F5 Li1 Ru1 (C2/c, no. 15) / r2SCAN / average electron effective mass: 36.00 m_0